Q: What does ωB97M-V/C-PCM//B3LYP-D4 give for the aqueous cleavage of the Si-Si bond of SiF2-Si on an edge of a ten-atom cage cut from silicon and capped with H, as on a (100) face (a cluster model of silicon) by water (helped by NH3) (3 further explicit waters, etchant at 1 mol/L, associative path) (remark: this method missed its lab check)?
A: The free-energy change for forming the third intermediate (cleaved bond, new group at the reaction centre) from the separated reactants at 25 °C is 2.2 kJ/mol, the ΔG‡ of TS4 (H transfer) measured from the separated reactants at 25 °C is 8.8 kJ/mol and the ΔG of the product complex vs. separated reactants (25 °C) is -83.7 kJ/mol.

Task: estimate the PBE0-D3(BJ)/SMD//B3LYP-D4 result for the Si–O bond-breaking reaction of HF with the aluminum silicate cluster SiF3-OAl(OH)2(H2O) in water (3 further explicit waters, etchant at 1 mol/L, associative path) (remark: this method missed its lab check; includes the metal's uptake of water; the metal may hold too few waters; forms with a further bridge, which can be much lower, were left out).
Answer: relative Gibbs energy of intermediate 3 (adduct, 25 °C, separated reactants = 0) -12.9 kJ/mol, Gibbs free energy of the fourth intermediate (adduct) relative to the separated reactants at 25 °C -12.7 kJ/mol, relative free energy ΔG of the Si–O bond-breaking transition state TS5 at 25 °C (separated reactants taken as zero) 25.9 kJ/mol and ΔG of the product complex vs. separated reactants (25 °C) -5.7 kJ/mol

Task: estimate the PBE0-D3(BJ)/SMD//B3LYP-D4 result for the aqueous cleavage of the Si-P bond of SiF3-PH2 (a cluster model of phosphorus-doped silicon) by HF (3 further explicit waters, etchant at 1 mol/L, associative path) (remark: this method missed its lab check).
Answer: relative Gibbs energy of intermediate 3 (adduct, 25 °C, separated reactants = 0) -55.2 kJ/mol, relative Gibbs free energy of transition state 4 at 25 °C (Si–P bond cleavage and H transfer, separated reactants = 0) -36.1 kJ/mol and ΔG of the product complex vs. separated reactants (25 °C) -66.9 kJ/mol

Q: What does PBE0-D3(BJ)/SMD//B3LYP-D4 give for Si–N bond cleavage in SiF3-NHSiH3 (silicon nitride cluster model) via acid hydrolysis with aqueous H3O⁺ (6 further explicit waters, etchant at 1 mol/L, associative path) (remark: this method missed its lab check)?
A: The relative Gibbs energy of intermediate 3 (adduct, 25 °C, separated reactants = 0) is -5.4 kJ/mol and the ΔG of the product complex vs. separated reactants (25 °C) is -33.9 kJ/mol.

Task: estimate the PBE0-D3(BJ)/SMD//B3LYP-D4 result for the aqueous cleavage of the Si-N bond of Si(NH2)2(OH)-NHSiH3 (a cluster model of silicon nitride) by H3PO4 (6 further explicit waters, etchant at 1 mol/L, associative path) (remark: this method missed its lab check).
Answer: relative Gibbs energy of intermediate 3 (adduct, 25 °C, separated reactants = 0) -37.3 kJ/mol, ΔG‡ of TS4 (H transfer) measured from the separated reactants at 25 °C -36.0 kJ/mol, Gibbs free energy of the fourth intermediate (adduct) relative to the separated reactants at 25 °C -35.8 kJ/mol, free energy ΔG of the fifth activated complex (2 hydrogen transfers) relative to the separate reactants at 25 °C -31.7 kJ/mol, ΔG of the fifth intermediate (adduct) vs. separated reactants at 25 °C -67.8 kJ/mol and G_rel of the 6th TS (Si–N bond scission, T = 25 °C, zero at separated reactants) -46.0 kJ/mol

Q: What does LC-ωPBE-D3(BJ)/SMD//B3LYP-D4 give for the attack of HF(aq) that breaks the Si–N bond of Si(NH2)2(OH)-NHSiH3 (a cluster representing silicon nitride) (6 further explicit waters, etchant at 1 mol/L, associative path) (remark: this method missed its lab check)?
A: The relative Gibbs energy of intermediate 3 (adduct, 25 °C, separated reactants = 0) is -50.5 kJ/mol, the free energy ΔG at 25 °C of transition state 4 (formation of the Si-F bond) relative to the free reactants is -13.1 kJ/mol, the Gibbs free energy of the fourth intermediate (adduct) relative to the separated reactants at 25 °C is -63.0 kJ/mol, the ΔG‡ of TS5 measured from the separated reactants (H-transfer step, 25 °C) is -36.8 kJ/mol, the ΔG of the fifth intermediate (adduct) vs. separated reactants at 25 °C is -35.8 kJ/mol and the free-energy change for forming the sixth intermediate (adduct) from the separated reactants at 25 °C is -33.9 kJ/mol.

Q: What does ωB97M-V/SMD//B3LYP-D4 give for the H2SO4-facilitated splitting of the Si–N linkage of Si(NHSiH3)2(OH)-NHSiH3 (a molecular model of silicon nitride) by water in aqueous media (3 further explicit waters, etchant at 1 mol/L, its parts already together, associative path) (remark: this method missed its lab check)?
A: The relative Gibbs energy of intermediate 3 (adduct, 25 °C, separated reactants = 0) is -6.1 kJ/mol.

Task: estimate the ωB97M-V/SMD//B3LYP-D4 result for aqueous-phase rupture of the Si–O linkage by the OH⁻ ion in aluminum silicate modeled as the cluster SiF3-OAl(OH)2(H2O) (3 further explicit waters, etchant at 1 mol/L, associative path) (remark: this method missed its lab check; includes the metal's uptake of water; the metal may hold too few waters; forms with a further bridge, which can be much lower, were left out).
Answer: relative Gibbs energy of intermediate 3 (adduct, 25 °C, separated reactants = 0) -71.0 kJ/mol and ΔG of the product complex vs. separated reactants (25 °C) -63.0 kJ/mol